formula, space group, theory, remark, energy relative to the composition-weighted average of Pb₂SnS₃ and Cd₂SnS₃ in their Pmmn forms [meV per atom]
Sn₂PbCd₃S₆, Pm, HSE06, doubtful: the cell and its end members may not have kept one structure, -0.718